| crystal | space group | case | theory | remark | highest phonon wavenumber at q = 0 (without LO–TO splitting) [cm^-1] |
|---|---|---|---|---|---|
| tetragonal Ag2ZnGeTe4 | I-42m | - | PBEsol | without LO-TO splitting | 226 |
| tetragonal ordered Zr0.5Ti0.5S2 | I-4 | - | PBEsol | without LO-TO splitting | 412 |
| PdSnSe4 | C2/m | started as C2/m | rev-vdW-DF2 | without LO-TO splitting | 236 |
| Ag2MgI4 | Cmmm | - | vdW-DF2 | without LO-TO splitting | 221 |
| monoclinic Ru3Ni3Ge2Si2 | Cm | - | PET-OMat-S (machine-learned potential) | without LO-TO splitting | 394 |
| orthorhombic Al4B3As7 | Imm2 | - | PET-OMat-S (machine-learned potential) | without LO-TO splitting | 592 |
| cubic AuCuGaAl | F-43m | - | PBEsol | without LO-TO splitting | 207 |
| cubic VTaMnGe | F-43m | - | MACE-MPA-0 (machine-learned potential) | without LO-TO splitting | 225 |